Na14Cu7Ti5Sn2O28 (P-1, No. 2) by r²SCAN+U (remark: the magnetic order is undecided) -> largest atomic moment 0.69 μB, magnetisation 0.13 T, lead of parallel spins over the best other order 0.0 meV per magnetic atom
intermetallic MnCu7 (Fm-3m, No. 225) by DFT (r2SCAN) -> largest atomic moment 3.89 μB, magnetisation 0.00 T, size of the spin polarisation at Fermi level 0.00 %, lead of parallel spins over the best other order -39 meV per magnetic atom
cobalt ruthenium boride Co3RuB5 (Cmcm, No. 63) by DFT (r2SCAN) (remark: the magnetic order is undecided) -> largest atomic moment 0.44 μB, magnetisation 0.00 T, size of the spin polarisation at Fermi level 0.00 %, lead of parallel spins over the best other order 0.0 meV per magnetic atom
tantalum chromium silicide Ta2Cr4Si5 (Ibam, No. 72) by DFT (r2SCAN) -> largest atomic moment 1.65 μB, magnetisation 0.00 T, size of the spin polarisation at Fermi level 0.00 %, lead of parallel spins over the best other order -12 meV per magnetic atom
Li7Mn4As6 (Pmm2) by DFT (r2SCAN) -> largest atomic moment 4.05 μB, magnetisation 0.62 T, size of the spin polarisation at Fermi level 100 %, lead of parallel spins over the best other order 15 meV per magnetic atom
gadolinium niobium oxide GdNbO4 (C2/c, No. 15) by DFT (r2SCAN) -> largest atomic moment 6.88 μB, magnetisation 0.00 T, lead of parallel spins over the best other order -1 meV per magnetic atom
titanium rhodium boride Ti3Rh5B2 (P4/mbm, No. 127) by DFT (r2SCAN) (remark: the magnetic order is undecided) -> largest atomic moment 0.31 μB, magnetisation 0.00 T, size of the spin polarisation at Fermi level 0.00 %, lead of parallel spins over the best other order -8.2 meV per magnetic atom
palladium molybdenum oxide PdMoO4 (Cmmm, No. 65) by r²SCAN+U -> largest atomic moment 0.73 μB, magnetisation 0.00 T, size of the spin polarisation at Fermi level 0.00 %, lead of parallel spins over the best other order -14 meV per magnetic atom
barium strontium fluoride BaSrF (P4/nmm, No. 129) by DFT (r2SCAN) (remark: the magnetic order is undecided) -> largest atomic moment 0.23 μB, magnetisation 0.00 T, size of the spin polarisation at Fermi level 0.00 %
Sr2ZnTaO6 (R-3) by r²SCAN+D3 -> largest atomic moment 0.15 μB, magnetisation 0.09 T, size of the spin polarisation at Fermi level 77 %, lead of parallel spins over the best other order 17 meV per magnetic atom
vanadium molybdenum oxide V4Mo2O15 (C2/m, No. 12) by r²SCAN+U -> largest atomic moment 0.22 μB, magnetisation 0.00 T, size of the spin polarisation at Fermi level 0.00 %, lead of parallel spins over the best other order -11 meV per magnetic atom
intermetallic Fe3Co4Ga (Im-3m, No. 229) by DFT (r2SCAN) -> largest atomic moment 3.05 μB, magnetisation 1.90 T, size of the spin polarisation at Fermi level 64 %, lead of parallel spins over the best other order 198 meV per magnetic atom
AlMo(BO3)2 (R-3, No. 148) by hybrid DFT (HSE06) -> largest atomic moment 1.81 μB, magnetisation 0.00 T, lead of parallel spins over the best other order -11 meV per magnetic atom
Ca8Cr3RhV4O24 (P-1, No. 2) by r²SCAN+U -> largest atomic moment 2.28 μB, size of the spin polarisation at Fermi level 100 %, lead of parallel spins over the best other order -26 meV per magnetic atom
lithium manganese aluminum fluoride LiMnAlF6 (P321, No. 150) by r²SCAN+U (remark: the magnetic order is undecided) -> largest atomic moment 4.25 μB, magnetisation 0.20 T, lead of parallel spins over the best other order 0.0 meV per magnetic atom
Heusler Ru2FeSi by DFT (r2SCAN) -> largest atomic moment 3.21 μB, magnetisation 0.94 T, size of the spin polarisation at Fermi level 80 %, lead of parallel spins over the best other order 107 meV per magnetic atom; vs experiment: ordered moment 3.7 μB (Heusler, L21/B2, for Fe, 4.2 K)
FePdPtTiO6 (Cccm, No. 66) by r²SCAN+U -> largest atomic moment 3.54 μB, magnetisation 0.00 T, lead of parallel spins over the best other order -5 meV per magnetic atom
W15O37N3 (C2/m, No. 12) by DFT (r2SCAN) (remark: the magnetic order is undecided) -> largest atomic moment 0.18 μB, magnetisation 0.03 T, size of the spin polarisation at Fermi level 22 %, lead of parallel spins over the best other order 0.0 meV per magnetic atom
copper platinum chloride CuPtCl4 (Pbam, No. 55) by r²SCAN+rVV10 -> largest atomic moment 0.56 μB, magnetisation 0.00 T, lead of parallel spins over the best other order -6 meV per magnetic atom
magnesium chromium sulfide Mg16Cr3S19 (R-3m, No. 166) by DFT (r2SCAN) (remark: the magnetic order is undecided) -> largest atomic moment 3.45 μB, magnetisation 0.00 T
nickel iron oxide Ni2FeO4 (Imma, No. 74) by DFT (r2SCAN) -> largest atomic moment 3.77 μB, magnetisation 0.67 T, size of the spin polarisation at Fermi level 100 %, lead of parallel spins over the best other order -194 meV per magnetic atom
lithium lanthanum copper oxide LiLaCu2O4 (I4/mmm, No. 139) by r²SCAN+U -> largest atomic moment 0.55 μB, magnetisation 0.00 T, lead of parallel spins over the best other order -145 meV per magnetic atom
Li2Mn2GeAs (P4mm) by DFT (r2SCAN) -> largest atomic moment 3.65 μB, magnetisation 0.00 T, size of the spin polarisation at Fermi level 0.00 %, lead of parallel spins over the best other order -248 meV per magnetic atom
cesium strontium arsenide CsSr2As (R-3m, No. 166) by r²SCAN+rVV10 -> largest atomic moment 0.16 μB, magnetisation 0.07 T, size of the spin polarisation at Fermi level 38 %